DFT results

crystal & space group & functional & result & experiment \\
\hline
Ca2Ni3CuSnSi & P3m1 & HSE06 hybrid DFT & calculated band gap 0.00 eV & - \\
MgGeP2 & I-42d & HSE06 hybrid DFT & length of lattice vector a 5.754 Å; unit-cell parameter c 10.61 Å; theoretical density 3.005 g/cm³; mean nearest-neighbor separation 2.380 Å; shortest Ge–neighbor distance in the first coordination shell 2.328 Å; d$_{max}$ from Ge to its first coordination shell 2.328 Å & MgGeP2 (sphalerite, F-43m): density = 2.92 g/cm³ (298 K, X-ray) \\
HfZn$_3$Se$_2$Br$_6$ & P2$_1$/c, monoclinic & PET-OMat-S (machine-learned potential) & compression modulus 18 GPa & - \\
Ba2CaS3 & P-3m1 & RPA@r2SCAN & E$_f$ -2.47 eV/atom & - \\